DFT results

Compound & Space group & System & Method & Remark & Result \\
\hline
beta-Ga2O3 & C2/m & Zn on Ga's site next to Zn on Ga's site, in its lowest form at each charge & HSE06 hybrid DFT & the supercell may bias an open shell's anisotropy; not checked against measurements & lowest principal value of the elastic dipole (positive if it expands the crystal) (charge -1, Fermi level at the valence band top) 6.3 eV; middle principal value of the elastic dipole (positive if it expands the crystal) (charge -1, Fermi level at the valence band top) 6.7 eV; highest principal value of the elastic dipole (positive if it expands the crystal) (charge -1, Fermi level at the valence band top) 9.5 eV \\
baddeleyite-type hafnium dioxide & - & Ni at an interstitial site (Ni_i), lowest-energy configuration for each charge state & DD-r2SCAN & not checked against measurements & lowest principal value of the elastic dipole (positive if it expands the crystal) (charge +2, Fermi level at the valence band top) 1.4 eV; middle principal value of the elastic dipole (positive if it expands the crystal) (charge +2, Fermi level at the valence band top) 8.7 eV; highest principal value of the elastic dipole (positive if it expands the crystal) (charge +2, Fermi level at the valence band top) 11.7 eV \\
alpha-aluminium oxide & R-3c, No. 167 & Cl–vacancy defect pair (Cl_O–V_Al), lowest-energy configuration for each charge state & HSE06 hybrid DFT & the supercell may bias an open shell's anisotropy; not checked against measurements & lowest principal value of the elastic dipole (positive if it expands the crystal) (charge -1, Fermi level at the valence band top) 11.0 eV; middle principal value of the elastic dipole (positive if it expands the crystal) (charge -1, Fermi level at the valence band top) 14.4 eV; highest principal value of the elastic dipole (positive if it expands the crystal) (charge -1, Fermi level at the valence band top) 22.6 eV \\
wurtzite AlN & P63mc & Si on Al's site next to Zr on Al's site, in its lowest form at each charge & DD-r2SCAN & not checked against measurements & lowest principal value of the elastic dipole (positive if it expands the crystal) (charge +1, Fermi level at the valence band top) 5.3 eV; middle principal value of the elastic dipole (positive if it expands the crystal) (charge +1, Fermi level at the valence band top) 9.1 eV; highest principal value of the elastic dipole (positive if it expands the crystal) (charge +1, Fermi level at the valence band top) 11.0 eV \\
monoclinic zirconium oxide & - & Pd at an interstitial site (Pd_i), in the lowest-energy configuration along its migration path & HSE06 hybrid DFT & not checked against measurements & lowest principal value of the elastic dipole (positive if it expands the crystal) (charge +2, Fermi level at the valence band top) 7.2 eV; middle principal value of the elastic dipole (positive if it expands the crystal) (charge +2, Fermi level at the valence band top) 15.3 eV; highest principal value of the elastic dipole (positive if it expands the crystal) (charge +2, Fermi level at the valence band top) 17.3 eV \\
4H-SiC & P63mc & Cl on C's site next to Ga on Si's site, in its lowest form at each charge & DD-r2SCAN & not checked against measurements & lowest principal value of the elastic dipole (positive if it expands the crystal) (charge +1, Fermi level at the valence band top) 14.5 eV; middle principal value of the elastic dipole (positive if it expands the crystal) (charge +1, Fermi level at the valence band top) 23.5 eV; highest principal value of the elastic dipole (positive if it expands the crystal) (charge +1, Fermi level at the valence band top) 26.2 eV \\
alpha-quartz silicon(IV) oxide & - & C–N defect pair (C_O–N_O), lowest-energy configuration for each charge state & r2SCAN meta-GGA & the supercell may bias an open shell's anisotropy; depends on the cell's size; not checked against measurements & lowest principal value of the elastic dipole (positive if it expands the crystal) (charge 0) -10.7 eV; middle principal value of the elastic dipole (positive if it expands the crystal) (charge 0) -2.2 eV; highest principal value of the elastic dipole (positive if it expands the crystal) (charge 0) 4.0 eV \\
diamond cubic elemental silicon & - & Bi–Cl defect pair (Bi_Si–Cl_i), lowest-energy configuration for each charge state & DD-r2SCAN & - & lowest principal value of the elastic dipole (positive if it expands the crystal) (charge 0) 15.5 eV; middle principal value of the elastic dipole (positive if it expands the crystal) (charge 0) 15.7 eV; highest principal value of the elastic dipole (positive if it expands the crystal) (charge 0) 30.1 eV \\
rutile GeO2 & P42/mnm & As on Ge's site next to Sb on Ge's site, in its lowest form at each charge & HSE06 hybrid DFT & the pair may not be bound; not checked against measurements & lowest principal value of the elastic dipole (positive if it expands the crystal) (charge +2, Fermi level at the valence band top) 7.0 eV; middle principal value of the elastic dipole (positive if it expands the crystal) (charge +2, Fermi level at the valence band top) 11.9 eV; highest principal value of the elastic dipole (positive if it expands the crystal) (charge +2, Fermi level at the valence band top) 12.4 eV \\
zinc-blende gallium monoarsenide & F-43m, No. 216 & Pd substituting for Ga (Pd_Ga), lowest-energy configuration for each charge state & HSE06 hybrid DFT & the spin is unsure & lowest principal value of the elastic dipole (positive if it expands the crystal) (charge -1, Fermi level at the valence band top) -3.0 eV; middle principal value of the elastic dipole (positive if it expands the crystal) (charge -1, Fermi level at the valence band top) -2.1 eV; highest principal value of the elastic dipole (positive if it expands the crystal) (charge -1, Fermi level at the valence band top) 5.0 eV \\
cubic yttrium(III) oxide & - & Al–Ge defect pair (Al_Y–Ge_Y), lowest-energy configuration for each charge state & DD-r2SCAN & not checked against measurements & lowest principal value of the elastic dipole (positive if it expands the crystal) (charge +1, Fermi level at the valence band top) -30.5 eV; middle principal value of the elastic dipole (positive if it expands the crystal) (charge +1, Fermi level at the valence band top) -25.1 eV; highest principal value of the elastic dipole (positive if it expands the crystal) (charge +1, Fermi level at the valence band top) -14.7 eV \\
diamond (carbon) & - & As at an interstitial site (As_i), in the lowest-energy configuration along its migration path & DFT (PBEsol) & a rival form or path lies close; the same calculation in r2SCAN missed its lab check & lowest principal value of the elastic dipole (positive if it expands the crystal) (charge -1, Fermi level at the valence band top) 41.8 eV; middle principal value of the elastic dipole (positive if it expands the crystal) (charge -1, Fermi level at the valence band top) 52.1 eV; highest principal value of the elastic dipole (positive if it expands the crystal) (charge -1, Fermi level at the valence band top) 93.8 eV \\